Q: What does HSE06 hybrid DFT give for MoRuP in P-62m (on the lattice of ZrRuP)?
A: The average DOS within approximately ±0.2 eV of the Fermi level is 0.665 states/eV per atom.

Q: What does PET-MAD-S 1.6 (machine-learned potential) give for Na3TaS4 in P-43m?
A: The heat of formation is -1.32 eV/atom.